First-principles data

InGa2AlP4 (Cm) was studied in r2SCAN, where its ΔHf equals -0.51 eV/atom.
Within PBEsol, Al3Hf2C4 (P63/mmc, no. 194) is found to have a ΔHf of -0.55 eV/atom.
Measurements on ZrN (fcc metal lattice, Fm-3m) find a formation enthalpy of -365.3 kJ/mol (298 K). Within PET-MAD-S 1.6 (machine-learned potential), ZrN (P63/mmc) is found to have a ΔHf of -1.98 eV/atom.
FeIrNi (Imm2) was studied in MACE-MPA-0 (machine-learned potential) (remark: not the ground state), where its ΔHf equals -0.02 eV/atom.
HgCdS2 (P-4m2, no. 115) was studied in LDA, where its ΔHf equals -0.47 eV/atom.
Within PET-OMAD-S (machine-learned potential), In2NP (P-4m2, no. 115) is found to have a ΔHf of 0.03 eV/atom.
Within PBE, CuAu-ordered AlGaN2 is found to have a ΔHf of -0.92 eV/atom.
SbGa2P2As (Imm2, no. 44) was studied in PBEsol, where its ΔHf equals 0.01 eV/atom.
In the lab, SrTiO3 (Pm-3m) shows a formation enthalpy of -398.9 kcal/mol. Within PBEsol, SrTiO3 (strontium titanate) (R3m, no. 160) is found to have a ΔHf of -3.24 eV/atom.
HfSnO4 (P21/c) was studied in PBEsol, where its ΔHf equals -2.67 eV/atom.
VGaCGe (R3m, no. 160) was studied in PET-OMat-S (machine-learned potential), where its ΔHf equals 0.45 eV/atom.
Within PBE, HfSiC2 (R3m, no. 160) is found to have a ΔHf of -0.06 eV/atom.
Within PBE+D3(BJ), ScSb3Se3Te3 (R3m, no. 160) is found to have a ΔHf of -0.46 eV/atom.
Within PBE, MnZr2B10 (Pbam, no. 55) is found to have a ΔHf of -0.29 eV/atom.
As2SiMoO8 (Pm, no. 6) was studied in MS2 (remark: doubtful: it includes the strain energy of another functional's geometry), where its ΔHf equals -1.61 eV/atom.
ScLaMgO4 (I4mm, no. 107) was studied in LDA, where its ΔHf equals -3.20 eV/atom.
Within LDA, TaLi2SbO6 (C2/m, no. 12) is found to have a ΔHf of -2.49 eV/atom.
Within PBE, anti-Ruddlesden-Popper Ba4Sb2O (I4/mmm) is found to have a ΔHf of -1.50 eV/atom.
Within MACE-MPA-0 (machine-learned potential), AlSc2As3 (P-6m2, no. 187) is found to have a ΔHf of -0.84 eV/atom.
Within PET-OMat-S (machine-learned potential), AlNiCoNb (P4mm, no. 99) is found to have a ΔHf of -0.40 eV/atom.
Within LDA, Co2Sr3Se5Cl2 (I4/mmm, no. 139) (remark: doubtful: it includes the strain energy of another functional's geometry) is found to have a ΔHf of -1.29 eV/atom.
PbGe2Se3 (P-3m1, no. 164) was studied in PET-MAD-S 1.6 (machine-learned potential), where its ΔHf equals -0.30 eV/atom.
Experiment gives LaAlO3 (perovskite, R-3c) a formation enthalpy of -1801.6 kJ/mol (298 K). LaAlO3 (lanthanum aluminate) (Imma, no. 74) was studied in SevenNet-0 (machine-learned potential), where its ΔHf equals -3.34 eV/atom.
Bi6Cr6PrHo2 (C2, no. 5) was studied in PBE, where its ΔHf equals 0.06 eV/atom.
Within SevenNet-0 (machine-learned potential), Sr2SbTaO6 (P4/mmm) is found to have a ΔHf of -2.45 eV/atom.
ZrGeSi2O8 (P3m1, no. 156) was studied in revTPSS (remark: doubtful: it includes the strain energy of another functional's geometry), where its ΔHf equals -2.47 eV/atom.
Within PET-OMAD-S (machine-learned potential), GaTi2B (P63/mmc, no. 194) is found to have a ΔHf of -0.44 eV/atom.
CsRbSnFI5 (Imm2) was studied in PBEsol, where its ΔHf equals -1.36 eV/atom.
Within LAK, YAlN2 (P4/mmm) is found to have a ΔHf of -1.08 eV/atom.
Within PBEsol, SbNbTe4 (Cmmm, no. 65) is found to have a ΔHf of 0.02 eV/atom.
ReMoTe4 (P-6m2, no. 187) was studied in PET-OMat-S (machine-learned potential) (remark: doubtful: it includes the strain energy of another functional's geometry), where its ΔHf equals -0.02 eV/atom.
AlGaInAs3 (P3m1, no. 156) was studied in PBE, where its ΔHf equals -0.34 eV/atom.